Computed values

Within DFT-PBE, tetragonal SnBi [I-4m2] ((100)-plane biaxial strain: +3.6%) is found to have a lowest optical phonon at the zone centre (negative if imaginary) of 19.58 cm⁻¹.

Within SevenNet-0 (machine-learned potential), trigonal Au3Cd2 [P-3m1] is found to have a lowest optical phonon at the zone centre (negative if imaginary) of 37.82 cm⁻¹.